DFT (PBEsol) gives orthorhombic GdScO3 (-0.8% [010] uniaxial strain) a distance from Gd to its farthest first-shell neighbor of 2.826 Å and a mean ε_trans of 0.215 %.